* La$_3$LuO$_6$ [Cm, #8]: r2SCAN+D3(BJ) effective mass of electrons 1.63 m0
* HfSnGe$_4$Si$_2$O$_{16}$ [Cm, #8]: DFT-PBE directional harmonic mean hole mass ⟨1/m$_h$*⟩⁻¹ 1.573 m0, mixing energy relative to SnGe$_2$SiO$_8$ and HfGe$_2$SiO$_8$ in the Pm structure 2.860 meV per atom